Computed values

## CsRbMgFeH6 (space group #156)
GGA-PBEsol results
transverse sound velocity v_t of the polycrystalline aggregate: 1.984 km s⁻¹
Debye temperature from elastic constants: 263.9 K

## B5P3AsSb (space group #160), silicon dopant on a phosphorus site (site 3 of 3), on 1 of 12 sublattice sites
SCAN+rVV10 results
remark: doubtful: it includes the strain energy of another functional's geometry
substitution energy: 1.2 eV

## La4Ir3Cu (space group #25), neutral copper antisite on the iridium site (site 2 of 3), 32 atoms/cell
r2SCAN+SOC results
density of states within about 0.4 eV of the Fermi energy: 0.613 states/eV per atom

## Zr3TiSe8 (space group #166)
r2SCAN+D3(BJ) results
lattice parameter a: 7.466 Å
lattice parameter c: 18.91 Å

## Sr4SSe3 (space group #13), (110) surface plane, 11.0 Å thin film
r2SCAN+D3(BJ)-ATM+SOC results
remark: doubtful: it includes the strain energy of another functional's geometry
surface energy: 0.7 J/m^2

## rock-salt silver monochloride (space group #225), (001) surface plane, 10.9 Å thin film
GGA-PBEsol results
EA: 4.5 eV
observed: AgCl (Fm-3m): electron affinity 3 eV

## AlGaN2 (space group #156), (11-20) surface plane, 6.3 Å thin film
WC results
EA: 3.5 eV

## ZrNbO4 (space group I41md), (110) surface, 9.6 Å film
MS1 results
remark: doubtful: it includes the strain energy of another functional's geometry
surface energy: 0.8 J/m^2

## Ta2Mo3S5Se5 (space group #8), atomically thin sheet, 1 monolayer
rVV10 results
cleavage energy E_cl: 0.5 J/m^2

## W2STe3 (space group #6)
r2SCAN+D3(BJ) results
formation energy from the elements: -0.3 eV atom⁻¹

## AgNCO (space group #148), boron dopant on a nitrogen site, on 1 of 12 sublattice sites
SCAN+rVV10 results
total magnetization of the cell: 2 μ_B
largest single-site spin moment (m_max): 0.652 μ_B

## Cs4HClBr2 (space group #10), neutral missing bromine atom (site 2 of 2), 32 atoms/cell
r2SCAN+D3(BJ)-ATM results
total magnetization of the cell: 1 μ_B
largest single-site spin moment (m_max): 0.018 μ_B

## Li2RaGeTe4 (space group I-42m)
LAK results
remark: doubtful: it includes the strain energy of another functional's geometry
formation energy from the elements: -0.9 eV atom⁻¹

## Nb2VAu2 (space group #139), neutral niobium antisite on the vanadium site, 25 atoms/cell
r²SCAN results
density of states within about 0.4 eV of the Fermi energy: 0.674 states/eV per atom

## cobalt metal (space group #225), hafnium on a lattice site, on 1 of 27 sublattice sites
MS0 results
density of states within about 0.4 eV of the Fermi energy: 0.661 states/eV per atom
spin polarization near the Fermi level: -39.60 %
total magnetization of the cell: 42.67 μ_B
largest single-site spin moment (m_max): 1.715 μ_B

## D022 VPd3 (space group #139)
LDA results
density of states within about 0.4 eV of the Fermi energy: 0.989 states/eV per atom
largest single-site spin moment (m_max): 0.016 μ_B